gas-phase dissociation MgCp(NHMe) → Mg(NHMe) + Cp
functional: CCSD(T)//ωB97X-D3(BJ)
remark: not checked against measurements
BDE(0 K): 3.65 eV

gas-phase dissociation SeMePh → SePh + CH3
functional: PBE0-D3(BJ)//ωB97X-D3(BJ)
remark: not checked against measurements
BDE(0 K): 2.47 eV

gas-phase dissociation TeCl(OtBu) → Te(OtBu) + Cl
functional: PBE0-D3(BJ)//ωB97X-D3(BJ)
remark: not checked against measurements
BDE(0 K): 2.77 eV

GeF3(NH3) + F channel of gas-phase GeF4(NH3) dissociation
functional: CCSD(T)//ωB97X-D3(BJ)
remark: not checked against measurements
BDE(0 K): 5.52 eV

dissociation of gaseous Fe(CO)3(PF3) into Fe(CO)2(PF3) and CO
functional: B2GP-PLYP-D3(BJ)//ωB97X-D3(BJ)
remark: not checked against measurements; the double hybrid and the other functionals disagree; a ground state's spin is unsure; spin-contaminated
BDE(0 K): 2.65 eV

the gas-phase dissociation BCl(NMe2)2 → BCl(NMe2) + NMe2
functional: CCSD(T)//ωB97X-D3(BJ)
remark: not checked against measurements
BDE(0 K): 4.79 eV

gas-phase dissociation TiCl3(OEt) → TiCl3 + OEt
functional: CCSD(T)//ωB97X-D3(BJ)
remark: not checked against measurements; some of this molecule's thresholds have a large triples correction; a structure keeps a stray imaginary mode
BDE(0 K): 4.36 eV

gas-phase dissociation ScH(NEtMe)2 → ScH(NEtMe) + NEtMe
functional: PBE0-D3(BJ)//ωB97X-D3(BJ)
remark: not checked against measurements
BDE(0 K): 3.67 eV

gas-phase dissociation AcOnBu → nBu + OAc, parent molecule: butyl acetate
functional: CCSD(T)//ωB97X-D3(BJ)
remark: not checked against measurements
BDE(0 K): 3.85 eV

the gas-phase dissociation Ge(dmae)2 → Ge(dmae) + dmae, dmae: 2-dimethylaminoethoxo
functional: B2GP-PLYP-D3(BJ)//ωB97X-D3(BJ)
remark: not checked against measurements
BDE(0 K): 4.26 eV

gas-phase dissociation GaMe3(thf) → GaMe3 + THF, thf: tetrahydrofuran
functional: B2GP-PLYP-D3(BJ)//ωB97X-D3(BJ)
remark: not checked against measurements
BDE(0 K): 0.68 eV

gas-phase dissociation SiF3(iPr-amd) → SiF3 + iPr-amd, iPr-amd: N,N'-diisopropylacetamidinato
functional: r2SCAN-D4//ωB97X-D3(BJ)
remark: not checked against measurements
BDE(0 K): 4.47 eV

the gas-phase dissociation TiH(vinyl)3 → TiH(vinyl)2 + C2H3
functional: r2SCAN-D4//ωB97X-D3(BJ)
remark: not checked against measurements
BDE(0 K): 2.77 eV

the gas-phase dissociation YCl3(PMe3) → YCl2(PMe3) + Cl
functional: r2SCAN-D4//ωB97X-D3(BJ)
remark: not checked against measurements
BDE(0 K): 5.75 eV

gas-phase dissociation Sc(NMe2)2(OH) → Sc(NMe2)2 + OH
functional: ωB97M-V//ωB97X-D3(BJ)
remark: not checked against measurements
BDE(0 K): 5.60 eV

gas-phase dissociation InCp3 → InCp2 + Cp
functional: ωB97M-V//ωB97X-D3(BJ)
remark: not checked against measurements
BDE(0 K): 2.11 eV

the gas-phase dissociation Sb(SMe)3 → Sb(SMe)2 + SMe
functional: ωB97M-V//ωB97X-D3(BJ)
remark: not checked against measurements
BDE(0 K): 2.41 eV

the gas-phase dissociation WO2Et2 → W(O)Et2 + O
functional: CCSD(T)//ωB97X-D3(BJ)
remark: not checked against measurements; a ground state's spin is unsure
BDE(0 K): 7.66 eV

gas-phase dissociation Pt(CO)3(CNMe) → Pt(CO)3 + CNMe, CNMe: methyl isocyanide
functional: r2SCAN-D4//ωB97X-D3(BJ)
remark: not checked against measurements
BDE(0 K): 1.01 eV

the gas-phase dissociation MoO2H(iPr-amd) → MoO2H + iPr-amd, iPr-amd: N,N'-diisopropylacetamidinato
functional: B2GP-PLYP-D3(BJ)//ωB97X-D3(BJ)
remark: not checked against measurements
BDE(0 K): 4.97 eV

dissociation of gaseous Cr(CO)5(NH3) into Cr(CO)4(NH3) and CO
functional: B2GP-PLYP-D3(BJ)//ωB97X-D3(BJ)
remark: not checked against measurements
BDE(0 K): 1.65 eV

the gas-phase dissociation Co(acac)(CO) → Co(acac) + CO, acac: acetylacetonato
functional: r2SCAN-D4//ωB97X-D3(BJ)
remark: not checked against measurements
BDE(0 K): 2.34 eV

gas-phase dissociation AsMe2(OiPr) → AsMe(OiPr) + CH3
functional: CCSD(T)//ωB97X-D3(BJ)
remark: not checked against measurements
BDE(0 K): 2.69 eV

dissociation of gaseous Cr(OAc)3 into Cr(OAc)2 and OAc
functional: r2SCAN-D4//ωB97X-D3(BJ)
remark: not checked against measurements
BDE(0 K): 3.70 eV